Simulation summary

PBEsol+DMFT run on monoclinic scandium titanium carbide (Sc2TiC2) (C2/c) finished: largest lasting moment of a d shell in the paramagnet = 0.083 μB, largest instantaneous moment of a d shell = 1.508 μB, mass enhancement of the quasiparticles = 1.028
PBEsol+DMFT run on InScTi2Ag2 (I4mm) finished: largest lasting moment of a d shell in the paramagnet = 1.107 μB, largest instantaneous moment of a d shell = 1.929 μB, mass enhancement of the quasiparticles = 1.702
PBEsol+DMFT run on Fe3Ge (Pm-3m) finished: largest lasting moment of a d shell in the paramagnet = 1.750 μB, largest instantaneous moment of a d shell = 2.310 μB, mass enhancement of the quasiparticles = 4.685
PBEsol+DMFT run on cubic Sc4Pd3PtBi4 intermetallic (P-43m) finished: largest lasting moment of a d shell in the paramagnet = 0.000 μB, largest instantaneous moment of a d shell = 0.710 μB
PBEsol+DMFT run on tetragonal zirconium vanadium antimonide (ZrVSb) (I4/mmm) finished: largest lasting moment of a d shell in the paramagnet = 0.276 μB, largest instantaneous moment of a d shell = 1.885 μB, mass enhancement of the quasiparticles = 1.227
PBEsol+DMFT run on TiP-type molybdenum monocarbide finished: largest lasting moment of a d shell in the paramagnet = 0.099 μB, largest instantaneous moment of a d shell = 1.731 μB, mass enhancement of the quasiparticles = 1.107
PBEsol+DMFT run on trigonal sodium lithium rhodium hydride (Na2LiRhH6) (P-3m1), +0.8% biaxial strain in the (0001) plane finished: largest lasting moment of a d shell in the paramagnet = 0.000 μB, largest instantaneous moment of a d shell = 1.039 μB
PBEsol+DMFT run on cubic cobalt silicide (Co3Si) (Pm-3m), +0.75% biaxial strain in the (111) plane finished: largest lasting moment of a d shell in the paramagnet = 0.499 μB, largest instantaneous moment of a d shell = 1.504 μB, mass enhancement of the quasiparticles = 1.871
PBEsol+DMFT run on tetragonal SrNiZnAl2 intermetallic (I4mm) finished: largest lasting moment of a d shell in the paramagnet = 0.054 μB, largest instantaneous moment of a d shell = 0.919 μB, mass enhancement of the quasiparticles = 1.080
PBEsol+DMFT run on cubic MgTiIrGa intermetallic (F-43m), on the lattice of MgTiIrAl finished: largest lasting moment of a d shell in the paramagnet = 0.059 μB, largest instantaneous moment of a d shell = 1.629 μB
PBEsol+DMFT run on ThCr2Si2-type LaCo2P2 (I4/mmm), at 4 GPa finished: largest lasting moment of a d shell in the paramagnet = 0.350 μB, largest instantaneous moment of a d shell = 1.402 μB, mass enhancement of the quasiparticles = 1.585
PBEsol+DMFT run on tetragonal hafnium rhodium platinum silicide (HfRhPtSi) (I-4m2) finished: largest lasting moment of a d shell in the paramagnet = 0.080 μB, largest instantaneous moment of a d shell = 1.192 μB, mass enhancement of the quasiparticles = 1.046